When a (111) slab of vacancy-ordered double perovskite cesium hexachlorostannate (Fm$\bar{3}$m, No. 225) (18.6 Å film) is calculated with HSE06@PBE, the valence band maximum below the vacuum level is 7.9 eV.

When a (001) slab of Ti$_{4}$VN$_{5}$ (Immm, No. 71) (14.8 Å film) is calculated with GGA-PBEsol, the electron work function is 3.2 eV.

We ran GGA-PBEsol on a (11$\bar{2}$0) slab of ordered Sn$_{0.5}$Ge$_{0.5}$Se$_{0.5}$Te$_{0.5}$ (R3m, No. 160) (8.3 Å film) and found that its avg. NN distance r$_{NN}$ is 2.679 Å, its film thickness (nucleus to nucleus) is 6.446 Å and its smallest interatomic separation is 2.585 Å.

We ran GGA-PBEsol on a neutral vacant silver site (VAg) (site 2 of 2) in MgAg$_{3}$ (I4/mmm, No. 139) (32-atom cell) and found that its avg. 1NN radial relaxation around the defect (+ outward, − inward) is -0.033 Å and its maximum atomic displacement in the host lattice is 0.091 Å.